Simulation summary

We ran r²SCAN+rVV10//rev-vdW-DF2 on gaseous BiC4H10 in the saturated vapor over solid Bi2(Et)4 (molecular crystal, space group P21/c, Z = 2 in the primitive cell) (remark: the same calculation in rev-vdW-DF2 missed its lab check on differences between like compounds; melting and decomposition are ignored) and found that its equilibrium mole fraction at the temperature corresponding to a vapor pressure of 1 mmHg is 5e-07.

When an O atom (bonded to 4 In; 3.32 Å from the defect) at two interstitial H from a split H2 (charge 0; as one H on metal and a hydroxyl; the metals nearest to either H are In at 1.9 Å, In at 2.1 Å, In at 2.6 Å, In at 2.6 Å and In at 3.1 Å) in In2O3 in the amorphous phase is calculated with DFT-r2SCAN (remark: not checked against measurements; a learned potential made the glass; includes a lasting rearrangement of the glass; with the core hole its sign may differ), the O 1s BE shift (initial state only) vs. mean O BE of the defect-free film is -0.01 eV and the O 1s binding energy shift without final-state effects, relative to the same atom in the absence of the defect is -0.06 eV.

We ran ωB97X-D3(BJ) on the transition state of the gas-phase protolysis NiCp2 + HBr → NiCpBr + CpH (S = 1 pathway) and found that its length of the breaking Ni–C bond is 2.13 Å, its Ni-C Mayer bond order (breaking bond) is 1.27, its length of the breaking H–Br bond is 1.47 Å, its H-Br Mayer bond order (breaking bond) is 0.83, its forming Ni–Br bond length is 3.02 Å and its forming-bond Ni-Br Mayer BO is 0.18.

When the protolytic elimination of C2H6 from Ga(C2H5)2Cl + HCl to form Ga(C2H5)Cl2 in the gas phase is calculated with transition-state theory with Eckart tunneling on CCSD(T)//ωB97X-D3(BJ) (remark: the same calculation in ωB97M-V missed its lab check on rates; its basis overbinds saddles with such heavy atoms, so the barrier is probably too low), the log₁₀ of the rate coefficient in cm³ molecule⁻¹ s⁻¹ at 100 °C in the high-pressure limit is -18.7, the log₁₀ of the rate coefficient in cm³ molecule⁻¹ s⁻¹ at 200 °C in the high-pressure limit is -17.6, the log₁₀ of the rate coefficient in cm³ molecule⁻¹ s⁻¹ at 300 °C in the high-pressure limit is -16.8 and the log₁₀ of the rate coefficient in cm³ molecule⁻¹ s⁻¹ at 400 °C in the high-pressure limit is -16.2.

When SiCl2* → SiCl* + Cl* on Si-terminated Mo3Si(110) with 14.8 Si/nm² preadsorbed (A = 1.35 nm²) is calculated with rev-vdW-DF2 (remark: not checked against measurements; an adsorbed state may be short-lived; the surface itself rearranges; the layer rearranges into a higher form than its reference, and a lower one may exist; the layer has a lower arrangement that the search missed), the reaction energy relative to isolated adsorbed species, without coadsorbate interactions is 0.00 eV.

We ran r²SCAN+rVV10 on a single Ga adatom on W(100) (remark: the slab's magnetism may be an artefact) and found that its adatom–surface-atom exchange energy is 1.220 eV.

When wurtzite GaN with Ca on 8.33% of the cation sites and Zr on 8.33% of the cation sites ((0001) film at -2% biaxial strain, one quasi-random Ga40Ca4Zr4N48 cell, lowest unconstrained path found for polarization reversal in 48 formula units) is calculated with DFT (LDA) (remark: not checked against measurements), the energy barrier for polarization reversal is 102.2 meV per formula unit.

When PtSSe (S-Pt-Se from the top) on GaS in the AbbA CaB stacking (stacking written from the bottom layer up, anion sites capitalized, lattice mismatch fully accommodated by strain) is calculated with HSE06 on r²SCAN+rVV10 geometries (remark: not checked against measurements), the theoretical band gap Eg is 2.27 eV.

When an In atom (with a share of the trapped electrons; neighbours O at 2.17, 2.25, 2.30, 2.32 and 2.45 Å; nearest metal Zn at 2.79 Å; 3.53 Å from the defect) at interstitial H (charge -1; as a hydroxyl; nearest metals Zn at 2.4 Å, In at 2.6 Å, In at 2.6 Å, In at 2.7 Å and In at 2.9 Å) in amorphous indium-zinc oxide (5:1 In:Zn) is calculated with HSE06 ΔSCF on r²SCAN geometries (remark: not checked against measurements; a learned potential made the glass; metals trap two of the electrons, and in HSE06 such forms are almost never as stable as charge +1; includes a lasting rearrangement of the glass; without the cell's charged background, about 0.2 eV higher per unit of positive charge), the indium 3d core-level binding energy minus its mean value in the film without defects is -0.22 eV.

When a parallel bilayer of Bi2Te3 in AbCaB CaBcA stacking (registry given bottom first, anions in caps) is calculated with HSE06 on r²SCAN+rVV10 geometries (remark: not checked against measurements), the valence band maximum with respect to the top-side vacuum level, at 0.04 of the Γ→K distance is -5.393 eV, the projected weight of the highest-energy valence band state on layer 1 from the bottom is 50 %, the projected weight of the highest-energy valence band state on layer 2 from the bottom is 50 %, the energy of the conduction band bottom at the zone centre with the top-side vacuum level set to zero is -4.331 eV, the layer 1 contribution to the CBM (layers counted from the bottom) is 50 % and the layer 2 contribution to the CBM (layers counted from the bottom) is 50 %.

When Mg on Si's site next to N on O's site in α-quartz SiO2 (P3221) (in its lowest form at each charge) is calculated with DFT-HSE06 (remark: depends on the cell's size; not checked against measurements), the relaxation volume for q = +1, EF at the VBM is -17.9 Å^3 and the relaxation volume for q = +1, EF at the CBM is -1.1 Å^3.

When the point defect O_As in AlAs (aluminium arsenide) (charge +1, C3v symmetry, local vibrational mode: the highest of 5, 2-fold degenerate) is calculated with HSE06 at r²SCAN's lattice (remark: the structure may be metastable in r2SCAN), the harmonic vibrational frequency (64-site supercell, single k-point) is 452 cm-1.

When the Ca_Ga–Ti_Ga pair in monoclinic gallia (charge +1, spin 1/2, on the Ga site with 6 O at a mean 2.00 Å and the Ga site with 6 O at a mean 2.00 Å, about C1 symmetry, nucleus: O with 2 Ga at 1.91 to 2.07 Å and 1 Ca at 2.30 Å, with the most spin) is calculated with DFT-HSE06, the ¹⁷O principal hyperfine coupling constant (smallest in magnitude) is 69.2 MHz, the oxygen-17 hyperfine interaction tensor eigenvalue with the middle absolute value is 72.2 MHz, the principal component of A(¹⁷O) with the largest absolute value is -307 MHz and the core contribution to the ¹⁷O Fermi contact term is 107 MHz.

When an B atom dissolved interstitially in amorphous Ni60Nb40 (starting positions at the largest voids, after relaxation, mean over sites) is calculated with DFT-r2SCAN (remark: not checked against measurements; a learned potential made the glass), the solution energy referenced to bulk B is -0.93 eV and the solution energy at the saddle point of the lowest-barrier hop, relative to bulk B is 0.10 eV.

We ran a mean-field microkinetic model on optB88-vdW//rev-vdW-DF2 (worse than guessing on published processes) on the Ir(EtCp)(COD)/O2 thermal ALD process for Ir on Ir(100) (doses: 10 Pa for 2 s then 100 Pa for 10 s, with 5 s purges, cod: 1,5-cyclooctadiene) (remark: this model missed its lab check; the model has no sink for the precursor's carbon, so any that stays limits growth; etching; that may be false, as this functional puts deposition too far uphill; the outcome rests on a by-product's vapour pressure, which is very unsure; etching may be this functional's error) and found that its net Ir GPC at 400 °C is -0.65 atoms/nm².

When a surface Hf atom (bonded to 7 O and F; 5.5 Å below the adsorbate-free surface's top heavy atom) beside intact adsorbed AlEt3 on surface-fluorinated (-111)-oriented monoclinic HfO2 (fluorine areal density 18.3 nm⁻²) (adsorbate coverage of 0.76 per nm²) is calculated with r²SCAN ΔSCF on r²SCAN+rVV10 geometries (remark: its lab check passed, but had no case like this; the surface is metastable, as it has a lower form; partly dissociated, with a bond stretched by over 18%; its calibration, in a metal, may not carry over; a bond of the surface opens; less sure for a transition metal in a compound), the Hf 4f7/2 binding energy (referenced to the vacuum level of the adsorbate-free surface, calibrated to one measured line) is 23.86 eV.

When Mg impurity in RhAl (rhodium aluminide) (No. 221) (rich limits from the elemental reference phases or the onset of spontaneous vacancy formation, neglecting secondary compound phases) is calculated with PBEsol on r²SCAN geometries (remark: the same calculation in r2SCAN missed its lab check; this route is in doubt), the activation energy for Rh-vacancy-mediated diffusion at equilibrium under Rh-rich conditions, referenced to the most stable site is 9.81 eV and the equilibrium Ea for Rh-vacancy-assisted diffusion from the ground-state site, Al-rich is 4.01 eV.

When F on O's site next to a vacancy of O in HfSiO4 (I41/amd) (charge 0, spin 1/2, about Cs symmetry, nucleus: Hf with 1 F at 2.06 Å and 7 O at 2.07 to 2.29 Å, 4.36 Å from the atom with the most spin) is calculated with DFT-HSE06 (remark: hardly checked against measurements for such a metal; this charge is never the stable one; the orbital term is left out, and may be large; the isotropic part lacks core polarization), the ¹⁷⁷Hf isotropic hyperfine parameter a_iso is 17.7 MHz and the dipolar ¹⁷⁷Hf hyperfine coupling constant T (A∥ = a_iso + 2T) is 1.08 MHz.

When the aqueous equilibrium [Sb(HO2)(OH)5]⁻ ⇌ [Sb(O2)(OH)5]²⁻ + H⁺ (ligand, in any protonation state: peroxide) is calculated with ωB97M-V/SMD//B3LYP-D4 with 12 explicit outer waters plus a DLPNO-CCSD(T) correction found without them (remark: the same calculation in ωB97M-V/SMD missed its lab check; the method's mean absolute error on like measurements is 1.9 log units), the acidity constant pK_a at 25 °C is 14.2.

We ran HSE06-D3//r²SCAN+rVV10 on adsorbed OH on clean anatase-TiO2(001) (not dissociated, surface concentration 0.78E14 cm-2) (remark: not checked against measurements; the real surface's reconstruction is left out; the surface is metastable, as it has a lower form; a bond of the surface opens) and found that its electronic adsorption energy ΔE_ads, exothermic negative is -2.45 eV.

When the etch step H(g) → H (on the site's own Ge), with the surface's Ge-Ge parted (the first reaction of H• near the Ge-Ge chain bond of (*Ge)(*GeH)2GeH) on Ge(110):H (1 H per top Ge) (in-plane cell area of 1.36 nm²) is calculated with r²SCAN+rVV10 (remark: its k-points omit Γ, so the gap may be too wide), the HOMO level of the slab before the etch step (E_vac = 0) is -4.97 eV and the E_LUMO − E_vac of the slab before reaction is -2.84 eV.

We ran r²SCAN+rVV10 on RuCp2 adsorbed on AlN(0001), with three F for every four top Al atoms (not dissociated, surface concentration 1.00E14 cm-2) (remark: the slab has an unscreened polarization field; a bond of the surface opens) and found that its Bader charge on the adsorbate (net, positive for electron loss) is 0.10 e and its vacuum level shift upon adsorption is -1.35 eV.

When single Ca adatom on a free-standing pristine 1H-MoSe2 monolayer is calculated with rev-vdW-DF2 on r²SCAN+rVV10 geometries (remark: the same calculation in r2SCAN+rVV10 missed its lab check), the binding energy at the most stable site, relative to the free atom (positive = bound) is 1.02 eV and the energy at the penetration transition state, referenced to the free atom is 2.77 eV.

We ran LAK ΔSCF on r²SCAN geometries on a Zn atom (neighbours O at 1.92, 1.96 and 1.97 Å; H at 1.73 Å; nearest metal Zn at 2.86 Å; 1.73 Å from the defect) at interstitial H (charge -1; as H on metal; nearest metals Zn at 1.7 Å, In at 1.9 Å, Zn at 2.9 Å, Zn at 3.3 Å and Zn at 3.4 Å) in amorphous indium-zinc oxide (1:1 In:Zn) (remark: not checked against measurements; a learned potential made the glass; usually not the lowest form at this charge; includes a lasting rearrangement of the glass; without the cell's charged background, about 0.2 eV higher per unit of positive charge) and found that its zinc 2p core-level binding energy minus its mean value in the film without defects is 0.16 eV.

We ran HSE06 (partly with r²SCAN force constants) + T-matrix on the point defect Li_Ga in ZnInGaO4 (IGZO) (No. 160) (ordered structure, -2 charge state) (remark: not checked against measurements; the defect's scattering is probably a little low; a charged defect's resonance can depend on the cell's size; the real, disordered material conducts heat much less well) and found that its f_res,min from the phonon scattering phase shifts, sharp or broad resonance is 2.4 THz.

We ran CCSD(T) with measured sublimation enthalpies on the reaction 1/2 [Cu(Me-amd)]2(g) + 1/2 AlI3(g) → Cu(s) + 1/2 AlI(g) + CH3CHNCH3(g) + HCN(g) + HI(g) (Me-amd: N,N'-dimethylacetamidinate) and found that its ΔHr at 298 K is 3.03 eV.

When interstitial W (W_i) diffusion in AlTi2C (No. 194) is calculated with DFT-r2SCAN, the magnetic moment of W at the transition state is 0 μB, the relaxation volume at the saddle point is 9.8 Å^3, the nearest tungsten-aluminum distance at the transition state is 2.45 Å and the nearest tungsten-titanium distance at the transition state is 2.58 Å.

We ran B3LYP-D4/C-PCM with 12 explicit outer waters on aqueous [Ca(C6H5O7)(OH)(H2O)3]²⁻ (capped trigonal prismatic, singlet, ligand bound by 1 alcohol OH and 2 carboxyl O, protonated at coordinated alcohol O; ligand, in any protonation state: citrate) and found that its average bond distance between Ca and the ligand's alcohol OH group is 2.397 Å, its average Ca–O bond distance for coordinated carboxy groups is 2.439 Å, its mean calcium–oxygen distance for coordinated OH⁻ is 2.309 Å, its Ca–water bond distance (avg.) is 2.480 Å, its no. of H-bonds donated to outer H₂O is 6 and its nHB accepted from outer-shell waters is 10.

When an O atom (bonded to 3 Al at 1.80 to 1.83 Å; 4.6 Å from the defect's centre; 0.2 Å into the amorphous Al2O3 from the interface) at an O vacancy (charge 0; 2.2 Å into the amorphous InGaZn4O7 from the interface) in a stack of amorphous Al2O3 on an amorphous InGaZn4O7 substrate is calculated with PBEsol ΔSCF on HSE06 geometries (remark: atoms' shifts narrowly missed their lab check; one small model of the interface), the O 1s core-level shift with respect to the mean binding energy in the interior of a-Al2O3 without the defect is 0.97 eV, the initial-state term of the O 1s XPS chemical shift, measured from the mean peak position within the amorphous Al2O3 layer of the model without the defect is 1.03 eV and the ΔBE(O 1s), final-state component, w.r.t. avg. BE inside defect-free a-Al2O3 is -0.06 eV.

We ran DD-PBE0 on HSE06 geometries on the F_O–Hf_Zr pair in monoclinic zirconium oxide (No. 14) (charge 0, spin 1/2, on the O site with 3 Zr at a mean 2.09 Å, about C1 symmetry, nucleus: Hf with 6 O at 2.04 to 2.24 Å and 1 F at 2.12 Å, part of the defect, 4.18 Å from the atom with the most spin) and found that its net unpaired spin inside the atomic Voronoi polyhedron is 0.002 electrons.

We ran HISS on an As dangling bond (backed by one Al, one Ga and one In) with added NH2 near the interface of Al2O3 on As-terminated In0.5Ga0.5As(001) (in the In0.5Ga0.5As, 1.1 Å away from interface 1 with Al2O3, top (001) face, arsenic termination) (remark: one site in one model; shallow levels aren't counted; a lower structure may be missing; the passivant also bonds to other atoms) and found that its charge state stable throughout the band gap of In0.5Ga0.5As is 0.00 e.

When MgZnO2:Sn (space group Pmc2₁) with Sn substituting 12.5% of Zn, [Sn_Zn] = 2.6×10²¹ cm⁻³ (ordered alloy, neutral dopants in a periodic supercell, undoped r2SCAN lattice parameters) is calculated with DFT-r2SCAN (remark: not checked against measurements; the host is distorted throughout the cell), the average linear lattice strain if the cell were allowed to relax is 0.895 %, the relative change in the a lattice constant if the cell were allowed to relax is 0.475 %, the fractional change in lattice parameter b upon cell relaxation is 0.952 %, the eigenstrain along the c axis is 1.257 %, the linear lattice strain per unit dopant concentration is 3.38 Å^3 and the theoretical strain-induced band-gap shift (dopant lattice strain only) is -0.098 eV.